First-principles data

With r2SCAN, we obtain for V<sub>6</sub>RhSi [Pm-3, No. 200] a total magnetic moment per atom of 0.00 μ_B/atom. Calculations on Ca<sub>4</sub>MgSn<sub>3</sub> [I4/mcm, No. 140] with r²SCAN+rVV10 yield a mean atomic volume of 29.8 A^3/atom. Calculations on Au2Ta4O11 [Cc] with an optimally tuned hybrid with spin-orbit coupling yield a calculated band-gap energy of 3.46 eV. Calculations on Na<sub>25</sub>Bi<sub>3</sub>O<sub>18</sub> [P-3, No. 147] with r²SCAN+rVV10 yield a total magnetic moment per atom of 0.00 μ_B/atom. With r2SCAN, we obtain for Cu2MgSiTeSe3 [Cm] a ρ of 4.86 g cm⁻³, an energy relative to competing phases of 47 meV atom⁻¹ and a cohesion energy of 3.56 eV atom⁻¹. Calculations on a (100) slab of ordered SrSe<sub>0.25</sub>S<sub>0.75</sub> [Pm-3m, No. 221] with r2SCAN yield a γ<sub>surf</sub> of 0.44 J m-2. Calculations on Nb<sub>4</sub>Ni<sub>4</sub>Si<sub>7</sub> [I4/mmm, No. 139] with r²SCAN, quasi-harmonic to first order yield a r2SCAN-calculated average linear thermal expansivity at T = 300 K of 8.3 10⁻⁶/K, an average linear thermal expansion coefficient from 300 to 1000 K calculated with r2SCAN of 9.1 10⁻⁶/K, a Grüneisen γ (300 K, r²SCAN) of 1.83 and a r2SCAN thermal pressure coefficient at 300 K of 5.11 MPa/K. With strained cells' stresses (r²SCAN+rVV10), we obtain for RbAuS<sub>3</sub> [C2/c, No. 15] a longitudinal modulus used as AMSET input of 27 GPa. Calculations on 3C-SiC with r²SCAN, quasi-harmonic to first order yield a r2SCAN-calculated average linear thermal expansivity at T = 300 K of 2.5 10⁻⁶/K, an average linear thermal expansion coefficient from 300 to 1000 K calculated with r2SCAN of 4.3 10⁻⁶/K, a Grüneisen γ (300 K, r²SCAN) of 0.767 and a r2SCAN thermal pressure coefficient at 300 K of 1.64 MPa/K. As measured, it has a linear thermal expansion coefficient of 4.2 10⁻⁶/K (3C). As measured, SiC (phase not stated) has a Grüneisen parameter of 0.76 (300 K). With r²SCAN, with independent particles, we obtain for BaMg<sub>4</sub>Tl<sub>2</sub> [P4<sub>2</sub>/mnm, No. 136] an imaginary refractive index k of the film at 193 nm of 1.52 and an optical constant n of the film at a wavelength of 193 nm of 0.39. Calculations on K<sub>3</sub>Au<sub>7</sub> [Cmmm, No. 65] with r2SCAN yield a shear modulus of 15 GPa and a Young modulus of 42 GPa. Calculations on Na<sub>2</sub>Pt(OH)<sub>6</sub> [P-3, No. 147] with HSE06 yield a calculated E<sub>g</sub> (direct) of 4.51 eV and a bandgap calculated with spin–orbit coupling (SOC) of 4.48 eV. Calculations on chalcopyrite AgInS<sub>2</sub> with r2SCAN yield a bulk modulus K of 59 GPa. In experiments on it, the bulk modulus is 54.1 GPa (chalcopyrite). Calculations on B1 ScN with r²SCAN+rVV10 yield a total magnetic moment per atom of 0.00 μ_B/atom. With r2SCAN, we obtain for the (110) surface of Sc5Se4 [I4/m] a γ<sub>surf</sub> of 0.51 J m-2. Calculations on InAl7N8 [Cm] with r2SCAN yield a mean atomic volume of 11.0 A^3/atom. Calculations on a (112) slab of CaMgAl<sub>3</sub> [I-4m2, No. 119] with r2SCAN yield a workfunction of 3.97 eV. With r2SCAN, we obtain for CaNiGe2 [Cmcm] an ω<sub>max</sub>(Γ) without LO-TO splitting of 276 cm-1, a frequency of the lowest-lying optical mode of 82 cm-1 and a root-mean-square vibrational frequency of 174.3 cm-1. With HSE06, we obtain for RbScSnO<sub>4</sub> [C2/m, No. 12] a calculated E<sub>g</sub> (direct) of 4.66 eV, a ρ of 4.42 g cm⁻³ and an energy relative to competing phases of -3 meV atom⁻¹. With r²SCAN, from the Fermi surface, we obtain for Ba<sub>4</sub>Pb<sub>3</sub>BiO<sub>12</sub> [P2/m, No. 10] an average plasma frequency of 2.46 eV. Calculations on LaAuO<sub>3</sub> [Pbcm, No. 57] with G0W0 with the Bethe-Salpeter equation (from r²SCAN) yield a calculated G0W0+BSE optical gap of 2.61 eV, an energy of the lowest-lying direct excitonic state at the G₀W₀+BSE level of 2.61 eV and a calculated binding energy of the exciton associated with the optical gap of 1.08 eV. Calculations on the (10-10) surface of Sc2RuAl3 [P63/mmc] with r²SCAN+rVV10 yield a workfunction of 3.54 eV. Calculations on BiTeO<sub>4</sub> [Cc, No. 9] with an optimally tuned hybrid (PBE-based, with a spin-orbit correction) yield an offset of the lowest direct gap above the band gap, calculated with the optimally tuned hybrid of 0.13 eV. With r2SCAN, we obtain for HfTa<sub>3</sub>C<sub>4</sub> [Pm-3m, No. 221] a ρ(300 K) for 8 nm × 8 nm wire from r2SCAN of 25.8 μΩ cm.